DFT results

Q: What does DFT-r2SCAN give for Os3Te8 in R-3?
A: The mean atomic volume is 25.0 A^3/atom.

Task: estimate the DFT-r2SCAN result for BaCu4S4 in I4/m.
Answer: G 27 GPa and Young's modulus of elasticity 72 GPa

Task: estimate the DFT-r2SCAN result for TiPt5Sb in P4/mmm.
Answer: ΔHf -0.66 eV/atom

Task: estimate the DFT-r2SCAN result for perovskite BaSnO3.
Answer: calculated band gap 1.51 eV
As measured, it has a band gap of 3.0 eV (perovskite, approximate).

Q: What does r2SCAN, against HSE06's band edges give for interstitial Li in BiTaO4 in Pnna?
A: The EC − ED is 0.61 eV, the acceptor level above the VBM is 3.84 eV and the energy separation between the deepest defect level and the nearest band edge is 0.61 eV.

Task: estimate the DFT-HSE06 result for In5SnSb3Te in P1.
Answer: calculated band gap 0.31 eV

Q: What does DFT-r2SCAN give for Hf4ZrNbSi4 in P4/m?
A: The ΔHf is -0.85 eV/atom.

Q: What does DFT-r2SCAN give for PbNi4O8 in P-1?
A: The G is 46 GPa and the Young's modulus of elasticity is 119 GPa.

Q: What does r2SCAN+rVV10 give for the (10-3) face of Sn3SbSe6 in P21/m (remark: perhaps lowered by a distortion)?
A: The γ_surf is 0.23 J m-2.

Q: What does DFT-r2SCAN give for the (10-14) face of In2BiTe in R-3m?
A: The γ_surf is 0.24 J m-2.

Q: What does DFT-r2SCAN give for the (110) surface of Ti2NbTl in Cmcm (remark: on (110), O next to Ti, H to Nb and Ti)?
A: The r²SCAN barrier height ΔE‡ for dissociating adsorbed H2O is 0.33 eV, the energy of the H2O dissociation transition state with the r2SCAN functional is -0.648 eV and the E_ads(dissociated H2O, adjacent fragments, r2SCAN) is -2.50 eV.

Q: What does learned potential, on a structure that it relaxed and DFT didn't give for the (30-1) face of ZrTa3N6 in P21/m (slab: large)?
A: The MLIP adsorption energy of H (MLIP-relaxed structure, no DFT relaxation) is -0.699 eV.

Task: estimate the r2SCAN+rVV10 result for PtIn7Se20 in P1.
Answer: G 11 GPa and Young's modulus of elasticity 27 GPa

Task: estimate the DFT-r2SCAN result for Pr2(CN2)3 in C2/m.
Answer: mean atomic volume 14.5 A^3/atom

Q: What does DFT-r2SCAN give for Sc3AsTe3 in P21/m?
A: The net magnetization is 0.00 Bohr magnetons per atom.

Task: estimate the DFT-r2SCAN result for the (110) surface of Y12Co6Si in Im-3.
Answer: WF 3.32 eV